Calculated properties

A15 niobium stannide by HSE06 hybrid DFT (remark: doubtful: the cell's symmetry or starting geometry may have kept it from a lower structure) => D(E) averaged from about 0.2 eV below to about 0.2 eV above EF 1.238 states/eV per atom
TiAuAl (space group P63/mmc) by r2SCAN+SOC => D(E) averaged from about 0.2 eV below to about 0.2 eV above EF 0.851 states/eV per atom
TaRu8 (space group I4/mmm, No. 139), under uniaxial strain of -0.5% in the [001] direction by r2SCAN meta-GGA => D(E) averaged from about 0.2 eV below to about 0.2 eV above EF 1.081 states/eV per atom, strain energy Es 0.344 meV atom⁻¹, σ_uniaxial (tensile > 0) -1.543 GPa
Y5NiSe4 (space group I4/m, No. 87), (001)-plane biaxial strain: +2.4% by r2SCAN+rVV10 => D(E) averaged from about 0.2 eV below to about 0.2 eV above EF 0.720 states/eV per atom, strain energy Es 13.94 meV atom⁻¹, average in-plane stress (σxx + σyy)/2 (tensile > 0) 3.589 GPa